r²SCAN+rVV10 predicts that ErTlP2Se6 (space group No. 4) has a formation energy of -0.75 eV per atom.